Simulation summary

NH adsorbate on the clean (0001) surface of cobalt, molecular adsorbate, areal density 1.19 nm⁻² | r2SCAN+rVV10 (remark: this method missed its lab check) | adsorption energy (negative if bound) -4.71 eV
ZrF<sub>4</sub> adsorbate on the clean (111) surface of copper, molecular adsorbate, areal density 1.14 nm⁻² | vdW-DF2 (remark: the same calculation in r2SCAN+rVV10 missed its lab check) | adsorption energy (negative if bound) -0.31 eV
reaction C2* → 2 C* on Si-terminated tetragonal MoSi2(112) | rev-vdW-DF2 (remark: this method missed its lab check; the surface itself rearranges; a much lower path may exist) | activation barrier relative to the adsorbed reactant 2.01 eV
gaseous IrCl(CO), name: carbonylchloroiridium | ωB97M-V without VV10//ωB97X-D3(BJ) (remark: not checked against measurements) | rotationally averaged electronic polarisability in the static limit 10.2 Å³